Computed values

[rev-vdW-DF2] MoO₂(acac)2* to MoO(acac)2* + O* conversion on the (110) surface of molybdenum precovered with 14.3 zinc atoms per nm², 1.75 nm² cell, acac: acetylacetonate (remark: this method missed its lab check on clean surfaces' barriers): ETS − EIS, with the adsorbed reactant as initial state = 1.34 eV, ETS relative to the gas-phase reactant = -0.33 eV
[LAK on r2SCAN geometries] amorphous indium-zinc oxide (1:1 In:Zn), In atom (with a share of the trapped electrons; neighbours O at 2.13, 2.16 and 2.22 Å; nearest metal In at 3.09 Å; 1.66 Å from the defect) at an O vacancy (charge 0; the missing O was bonded to 2 In and 2 Zn; nearest metals In at 1.7 Å, In at 2.0 Å, Zn at 2.1 Å, Zn at 2.5 Å and In at 3.6 Å) (remark: such values missed their lab check, which had only other elements; a learned potential made the glass; the sign means little, as η is near 1): ¹¹⁵In C_Q = -204 MHz, quadrupole asymmetry parameter η = 0.84
[rev-vdW-DF2] reaction Al(CH₃)₃* → Al(CH₃)₂* + CH₃* on Al-terminated Al₃Ti(110) precovered with 3.6 N(CH₃)₂ per nm², 1.4 nm² cell (remark: this method missed its lab check on clean surfaces' barriers; the layer rearranges into a higher form than its reference, and a lower one may exist; the barrier may be far too high, as the top wasn't joined to the reactant; no saddle, as the path falls straight to the products; further bonds break past the saddle): Ea,app along the proposed path (gas-phase reactant as reference) = 0.49 eV
[DD-r2SCAN] bixbyite In₂O₃ (Ia3̄, no. 206), Se_O defect, net spin 0 μB at charge +2 and 1 μB at charge +1 (remark: one charge is never the lowest (negative U); the host also self-traps holes; such barriers missed their lab check, and real ones can be far lower): classical barrier for hole capture at charge state +1 (configuration-coordinate diagram) = 0.05 eV
[HSE06] oxygen vacancy with H added, close to the interface between Al₂O₃ and As-terminated In₀.₅Ga₀.₅As(001), 1.0 Å into the amorphous Al2O3 from interface 1, the upper As-terminated (001) face of In0.5Ga0.5As against Al2O3 (remark: one site in one model; includes a wider rearrangement of the stack; not checked against measurements): Eb (>0 bound) vs. interstitial H at 5.0 Å in a-Al₂O₃, EF = E_VBM(In₀.₅Ga₀.₅As) = -0.05 eV, binding energy of H relative to an interstitial H 5.0 Å into the amorphous Al₂O₃, EF at the In₀.₅Ga₀.₅As midgap (positive = bound) = -0.57 eV, H binding energy (positive if bound) relative to interstitial H 5.0 Å into amorphous Al₂O₃, Fermi level at the CBM of In₀.₅Ga₀.₅As = -1.00 eV
[HSE06] monoclinic ZrO₂ (P2₁/c, no. 14), Si_Zr-Mg_Zr pair, charge -1, spin 1/2, about C1 symmetry, nucleus: Si with 4 O at 1.60 to 1.68 Å, part of the defect, 3.28 Å from the atom with the most spin (remark: this charge is never the stable one; the isotropic part lacks core polarization): eigenvalue of A(²⁹Si) closest to zero = 0.58 MHz, intermediate-magnitude principal value of the ²⁹Si hyperfine tensor = 1.87 MHz, ²⁹Si HF tensor principal value Aii (largest in magnitude) = 1.97 MHz
[detailed balance with unit sticking on r2SCAN+rVV10//rev-vdW-DF2] CH₄ adsorbed on Al-terminated D023-ZrAl₃(110) (remark: the same calculation in rev-vdW-DF2 missed its lab check on binding energies): log10 of the rate constant for desorption in s⁻¹ at 200 °C = 11.3, log10 of the rate constant for desorption in s⁻¹ at 300 °C = 11.4, log10 of the rate constant for desorption in s⁻¹ at 400 °C = 11.4
[r2SCAN ΔSCF] amorphous indium-gallium oxide (1:1 In:Ga), O atom (neighbours Ga at 1.93 Å (which has 3 O), Ga at 1.93 Å (6 O), In at 2.19 Å (6 O); 3.29 Å from the defect) at an O vacancy with one H 3.2 Å away (charge -1; as H on metal; the missing O was bonded to 3 In and 1 Ga; the metals nearest to the vacant site are Ga at 1.7 Å, In at 1.8 Å, In at 2.5 Å, Ga at 3.6 Å and Ga at 3.7 Å) (remark: not checked against measurements; a learned potential made the glass; metals trap two of the electrons, and in HSE06 such forms are almost never as stable as charge +1; without the cell's charged background, about 0.2 eV higher per unit of positive charge): EB(O 1s) − ⟨EB(O 1s, defect-free film)⟩ = -0.65 eV
[r2SCAN] a-InGaZnO (In:Ga:Zn = 4:2:3), O vacancy (charge 0) (remark: not checked against measurements; a learned potential made the glass; with the core hole its sign may differ; some sites may ionize in a larger cell; some sites include a lasting rearrangement of the glass): defect-induced change in the average initial-state 1s binding energy of the same oxygen atoms within 4 Å of the defect (mean across 23 sites) = 0.03 eV, O 1s core-level shift ΔEB in the initial-state approximation, averaged over all O within 4 Å of the defect and referenced to those atoms without the defect (lowest value among 23 sites) = -0.17 eV, O 1s core-level shift ΔEB in the initial-state approximation, averaged over all O within 4 Å of the defect and referenced to those atoms without the defect (highest value among 23 sites) = 0.20 eV, 1σ scatter of initial-state O 1s core-level binding-energy shifts over 23 sites, each averaged over the O within 4 Å of the defect, with respect to the same atoms in the defect-free structure = 0.08 eV
[r2SCAN] a-InGaZnO (In:Ga:Zn = 5:1:6), Zn atom (bonded to 4 O; 3.32 Å from the defect) at an O vacancy with one H 2.7 Å away (charge -1; as H on metal; the missing O was bonded to 1 In and 3 Zn; the metals nearest to the vacant site are Zn at 1.6 Å, Zn at 1.8 Å, In at 2.0 Å, Zn at 2.2 Å and Zn at 3.1 Å) (remark: such values missed their lab check; a learned potential made the glass; it may ionize in a larger cell; metals trap two of the electrons, and in HSE06 such forms are almost never as stable as charge +1): electric quadrupole interaction constant C_Q(⁶⁷Zn) = 25.1 MHz, quadrupole asymmetry parameter η = 0.51
[HSE06 on r2SCAN+rVV10 geometries] polar orthorhombic (Pca21) Hf0.5Zr0.5O2 with Ba on 3.12% of the cation sites and compensating vacancies on 1.56% of the O sites, (001) film at +2% biaxial strain, one quasi-random Zr16Hf15BaO63 cell, uniform polarization reversal with oxygen crossing the cation planes, through Pbcm: calculated VBM–CBM gap (at the transition state) = 4.68 eV
[r2SCAN+rVV10] amorphous-phase HfOF₂, reaction Hf* + F* + H2(g) → HfH* + HF(g) at a top Hf atom (originally bonded to 6 F), 1.39 nm² cell (remark: not checked against measurements; one site of one small amorphous model): ligand-uptake reaction energy = 2.27 eV
[RPBE//rev-vdW-DF2] CH₂NH(ads) → CHNH(ads) + H(ads) on Al-terminated NiAl(100) (remark: not checked against measurements): reaction energy relative to isolated adsorbed species, without coadsorbate interactions = -0.18 eV
[r2SCAN+rVV10//rev-vdW-DF2] reaction HI* → H* + I* on Al/Ir-terminated IrAl(110) precovered with 4.9 I per nm², 1.02 nm² cell (remark: the same calculation in rev-vdW-DF2 missed its lab check on clean surfaces' barriers; the clean surface's value is doubtful): change in transition-state energy from the clean surface, with both energies relative to the gas = 0.31 eV
[r2SCAN molecular dynamics] GaN (P6₃mc, no. 186), N PKA, wurtzite structure, bonded to 4 Ga, 192-atom cell at 0 K, kicked about 3° off [10-10], 59° from pointing at a bonded neighbour, on a line that passes 0.5 Å from the Ga atom 3.7 Å ahead (remark: not checked against measurements; from the kinematics of one head-on collision with a free atom): threshold H ion energy for any lasting displacement damage = 78.6 eV, threshold He ion energy for any lasting displacement damage = 28.5 eV, threshold B ion energy for any lasting displacement damage = 20.0 eV, threshold F ion energy for any lasting displacement damage = 20.2 eV, threshold Ar ion energy for any lasting displacement damage = 25.6 eV, threshold As ion energy for any lasting displacement damage = 37.1 eV
[r2SCAN+rVV10] pristine Ru(0001), band of the C-C stretch of CH bonded to two C and Ru (mixed with the bend of CH bonded to two C and Ru; the 4th highest in wavenumber of 4 such; one mode per cell) at the reacting site after the step C5H5* → C5H4* + H* (earlier: Cp is adsorbed alone), 1.0 nm² cell (remark: not checked against measurements; the product may have lower forms): IR band intensity per simulation cell (electric field along the surface normal) = 0.1 km/mol